First-principles data

Task: estimate the r²SCAN result for interstitial Fe in monoclinic HfO2 (P21/c) (in its lowest form at each charge) (remark: not checked against measurements).
Answer: charge-state +1 relaxation volume, Fermi level pinned to the valence band edge 7.1 Å^3 and relaxation volume in charge state +1 with the Fermi level at the conduction band minimum 7.9 Å^3

Q: What does TASK on r2SCAN+rVV10 geometries give for a shorted capacitor of polar (Pca21) HfO2 (001) between Ti-ended TiN(111) electrodes (8 cation planes thick, rock-salt TiN strained to fit the film, abrupt single-domain model, polarization counted from cubic fluorite, with 1/2 O removed and 1/2 F added for each outermost cation at its top interface, polarized away from the top interface) (remark: not checked against measurements)?
A: The Δ(E_CBM − EF) at the top interface relative to the stoichiometric termination is 0.19 eV.

Task: estimate the r2SCAN-D4//ωB97X-D3(BJ) result for the reactant complex (RC) for the ligand-exchange reaction Ti(CH3)Cl3 + AlCl3 → TiCl4 + Al(CH3)Cl2 in the gas phase (spin-zero state) (remark: not checked against measurements).
Answer: enthalpy minus the summed enthalpies of the isolated reactants, all at 298 K -68.6 kJ mol⁻¹

Q: What does r²SCAN give for an N dangling bond (back-bonded to two Si) near the SiO2/Si3N4 interface (4.9 Å into the amorphous Si3N4 from interface 1, total charge +1, reaction: N-H → bare N + H on a nearby anion) (remark: one path at one site in one model; not checked against measurements)?
A: The energy of the transition state relative to the neutral passivated site alone and a hole at the valence edge of amorphous Si3N4 is 2.41 eV.

Task: estimate the RPBE//rev-vdW-DF2 result for the surface reaction CHCHCHCC_ads → CHCHCC_ads + CH_ads on Ni2Al3(10-11), Al termination.
Answer: forward barrier Ea,fwd, referenced to the adsorbed reactant 1.67 eV

Task: estimate the r2SCAN+rVV10 result for acetylacetone (enol) adsorbed on zinc-blende ZnS(110), with one H2S for each top Zn, a third of them split into SH and H (molecular adsorption, coverage 0.82 nm⁻²).
Answer: d_min(H···O) for S-H···O hydrogen bonds donated by the surface 1.78 Å, largest O-H bond length change, adsorbed minus free molecule -0.016 Å, largest C-O bond length change, adsorbed minus free molecule 0.012 Å and largest adsorption-induced change in C-C bond length -0.010 Å

Task: estimate the PBEsol on r2SCAN geometries result for Pt impurity in TiSi2 (#63) (chemical potentials bounded by the elemental phases or spontaneous vacancy formation, competing compounds not considered) (remark: the same calculation in r2SCAN missed its lab check).
Answer: Q (V_Ti mechanism, equilibrium, Ti-rich, from the most stable site) 11.08 eV, equilibrium Ea for Si-vacancy-assisted diffusion from the ground-state site, Ti-rich 1.65 eV, equilibrium Ea for Ti-vacancy-assisted diffusion from the ground-state site, Si-rich 6.04 eV and Q (V_Si mechanism, equilibrium, Si-rich, from the most stable site) 2.66 eV

Q: What does r²SCAN give for an O atom (bonded to 2 Ga and 1 Zn; 2.88 Å from the defect) at an O vacancy with one H 2.2 Å away (charge -1; as H on metal; the missing O was bonded to 2 Ga and 1 Zn; the metals nearest to the vacant site are Ga at 1.6 Å, Ga at 1.7 Å, Zn at 2.4 Å, Ga at 3.0 Å and Ga at 3.1 Å) in amorphous Ga-Zn-O with Ga:Zn = 5:1 (remark: such values missed their lab check; a learned potential made the glass; metals trap two of the electrons)?
A: The electric quadrupole coupling constant C_Q of the O-17 nucleus is 5.89 MHz and the asymmetry parameter of the nuclear quadrupole interaction is 0.20.